formula & space group & system & theory & magnetic moment of Ag (at the transition state) [μB] & relaxation volume (at the transition state) [Å³] & shortest Ag-Si distance (at the transition state) [Å] & shortest Ag-Nb distance (at the transition state) [Å] \\
\hline
niobium disilicide & P6_222, no. 180 & Ag hopping between interstitial positions & r²SCAN & 0 & 22.1 & 2.56 & 2.74 \\